Within WC, Sn substituting for Rh in Sr3InRhO6 in R-3c (1 in 4) (remark: doubtful: it includes the strain energy of another functional's geometry) is found to have a ΔE_sub of -0.38 eV.